Calculated properties

DFT-HSE06 gives an antimony-for-bismuth substitution (SbBi) (site 1 of 2) in a sheet of SnGeBi4Te8 (12.5% Sb) an electron affinity (EA) of 4.2 eV.